crystal & method & remark & formation energy E_f [eV atom⁻¹] \\
\hline
amorphous Si20Se40Te40 & r²SCAN+D3 & a learned potential made the glass & -0.154 \\
amorphous Ga13Ge9Se42.9S35.1 & r²SCAN+D3 & a learned potential made the glass & -0.207 \\
amorphous Si52Al48 oxide & DFT-r2SCAN & a learned potential made the glass & -2.988 \\
glassy (SiO2)0.621(Al2O3)0.207(Y2O3)0.172 & DFT-r2SCAN & a learned potential made the glass & -3.192 \\
glassy (SiO2)0.958(Y2O3)0.042 & DFT-r2SCAN & a learned potential made the glass & -2.963 \\
glassy Ge18Si20Te34.1Se27.9 & r²SCAN+D3 & a learned potential made the glass & -0.118 \\
glassy (SiO2)0.876(TiO2)0.093(Al2O3)0.031 & DFT-r2SCAN & a learned potential made the glass & -2.928 \\
glassy Ge29As27Se44 & r²SCAN+D3 & a learned potential made the glass & -0.0646 \\
glassy (SiO2)0.693(Al2O3)0.307 & DFT-r2SCAN & a learned potential made the glass & -2.974 \\
amorphous Si63Al37 oxynitride with 21% N & DFT-r2SCAN & a learned potential made the glass & -2.513 \\
glassy Ge11.5As12Se76.5 & r²SCAN+D3 & a learned potential made the glass & -0.0572 \\
amorphous Ge24Sb22Si6Te48 & r²SCAN+D3 & a learned potential made the glass & 0.0469 \\